TlScS2 (R-3m) was studied in G0W0@r2SCAN, where its G0W0 Fermi surface complexity factor for electrons equals 3.6, its G₀W₀ conduction-band effective mass in the light-mass direction equals 0.58 mₑ, its me* (G0W0, heaviest direction) equals 0.81 mₑ, its assured G₀W₀ conduction-band complexity factor equals 3.6 and its assured G0W0 electron DOS effective mass equals 1.66 mₑ. Within G0W0@r2SCAN, NaBC5 (P-6m2) is found to have a G0W0 Fermi surface complexity factor for electrons of 4.7, a G₀W₀ conduction-band effective mass in the light-mass direction of 0.11 mₑ, a me* (G0W0, heaviest direction) of 1.96 mₑ, an assured G₀W₀ conduction-band complexity factor of 4.7 and an assured G0W0 electron DOS effective mass of 0.44 mₑ. Within G0W0@r2SCAN, TlYTe4 (P4/mcc) is found to have a G0W0 Fermi surface complexity factor for electrons of 9.3, a G₀W₀ conduction-band effective mass in the light-mass direction of 0.32 mₑ, a me* (G0W0, heaviest direction) of 1.22 mₑ, an assured G₀W₀ conduction-band complexity factor of 9.3 and an assured G0W0 electron DOS effective mass of 1.89 mₑ. Within G0W0@r2SCAN, Ag2HgSiTeS3 (Cm) is found to have a G0W0 Fermi surface complexity factor for electrons of 1, a G₀W₀ conduction-band effective mass in the light-mass direction of 0.20 mₑ, a me* (G0W0, heaviest direction) of 0.27 mₑ, an assured G₀W₀ conduction-band complexity factor of 1 and an assured G0W0 electron DOS effective mass of 0.22 mₑ. Within G0W0@r2SCAN, alpha-GeTe is found to have a G0W0 Fermi surface complexity factor for electrons of 5.5, a G₀W₀ conduction-band effective mass in the light-mass direction of 0.10 mₑ, a me* (G0W0, heaviest direction) of 0.27 mₑ, an assured G₀W₀ conduction-band complexity factor of 5.5 and an assured G0W0 electron DOS effective mass of 0.53 mₑ. Within G0W0@r2SCAN, Na4ZnP2 (R-3m) is found to have a G0W0 Fermi surface complexity factor for electrons of 1, a G₀W₀ conduction-band effective mass in the light-mass direction of 0.21 mₑ, a me* (G0W0, heaviest direction) of 0.24 mₑ, an assured G₀W₀ conduction-band complexity factor of 1 and an assured G0W0 electron DOS effective mass of 0.22 mₑ. Nb2Se9 (P-1) was studied in G0W0@r2SCAN, where its G0W0 Fermi surface complexity factor for electrons equals 2.8, its G₀W₀ conduction-band effective mass in the light-mass direction equals 0.61 mₑ, its me* (G0W0, heaviest direction) equals 4.16 mₑ, its assured G₀W₀ conduction-band complexity factor equals 2.8 and its assured G0W0 electron DOS effective mass equals 2.62 mₑ.